{"compound": "α-cristobalite SiO2(101) surface with 4.9 single silanols/nm²", "system": "etch step (*O)3Ge(OH) + HCl(g) → (*O)3GeCl + H2O(g) (HCl replacing OH; Ge in place of the reacting Si atom), 1.63 nm² surface cell", "method": "r2SCAN+rVV10", "remark": "not checked against measurements", "adsorption energy before reaction (negative if bound) [eV]": -0.40, "reaction energy (from the separated reactants to the separated products) [eV]": -0.11, "reaction energy (from the separated reactants to the separated products, at the best site found) [eV]": -0.20, "reaction energy (from the separated reactants to the adsorbed products, before desorption) [eV]": -0.50, "desorption energy of the gaseous product [eV]": 0.40}
{"compound": "bare a-InGaZnO4", "system": "Co atom (bonded to 7 C, and to Ga of the surface) of intact adsorbed CoCp(CO)2, areal coverage of 0.86 per square nanometer", "method": "r2SCAN ΔSCF on r2SCAN+rVV10 geometries", "remark": "not checked against measurements; one small patch, and a learned potential made the glass; a bond of the surface opens; less sure for a transition metal in a compound", "core-level Co 2p3/2 binding-energy shift (relative to Co bonded to 7 C in gaseous CoCp(CO)2) [eV]": 0.02, "initial-state part of the Co 2p3/2 shift (relative to Co bonded to 7 C in gaseous CoCp(CO)2) [eV]": 1.40, "final-state (screening) part of the Co 2p3/2 shift (relative to Co bonded to 7 C in gaseous CoCp(CO)2) [eV]": -1.38}
{"compound": "clean (110) facet of Mo", "system": "trimethylamine adsorbed, 1.12 nm² supercell", "method": "r2SCAN+rVV10", "molecular adsorption energy (negative if bound) [eV]": -1.35}
{"compound": "wurtzite-type AlN with magnesium substituted on 25% and tantalum on 12.5% of the cation sites", "system": "(0001) film, -2% epitaxial strain, one Al30Mg12Ta6N48 SQS supercell, single-domain state", "method": "r2SCAN+rVV10", "remark": "not checked against measurements", "elastic constant C11 [GPa]": 332, "elastic constant C12 [GPa]": 150, "elastic constant C13 [GPa]": 114, "elastic constant C33 [GPa]": 287, "elastic constant C44 [GPa]": 84}